Simulation summary

HoOsGeH (P4/nmm, No. 129); HSE06 hybrid DFT; formation energy -0.6 eV/atom